* SnYTlS3 (P3m1): r2SCAN magnetization M 0.0 μB/atom
* LaCN2I (P21/m): r2SCAN+rVV10 formation enthalpy -1.1 eV atom⁻¹
* KOH·2H2O (P4mm): r2SCAN+rVV10, at 0 K, by one route spontaneous polarization Ps 22.4 μC cm⁻²
* FeLa3O5 (P63mc): r2SCAN+U cell volume per atom 18 Å3/atom
* MgNiN (P4/mmm): r2SCAN theoretical density 4.69 g/cm3, energy relative to the most stable decomposition products 69 meV atom⁻¹, cohesive energy of the solid 4.16 eV atom⁻¹, electronic density of states at the Fermi level N(EF) 0.34 per eV per atom
* InYBa2Se5 (Cmc21): r2SCAN+rVV10 bulk elastic modulus 40 GPa
* InZnGd (P63mc): PBE bulk elastic modulus 61 GPa
* Fe3ScB2 (P6/mmm): r2SCAN magnetization M 0.8 μB/atom